[rVV10] LaMnAs (space group P4/nmm, no. 129): formation energy = -0.59 eV per atom
[SCAN] PtRuNi₂Si₂ (space group P4mm, no. 99) (remark: doubtful: it includes the strain energy of another functional's geometry): formation energy = -0.61 eV per atom